Simulation summary

[r2SCAN] cubic SrTiO3 (Pm-3m), Au on Ti's site: minimum Au–O interatomic distance in charge state -3 = 1.98 Å, Au off-site displacement, q = -3 = 0.99 Å